- ordered Sn0.25Si0.75C (#156), Sc_{Sn}, at a (0001) biaxial strain of +1.5% (ordered structure's axes), site fraction 1/4: PBE (remark: doubtful) substitutional energy -0.88 eV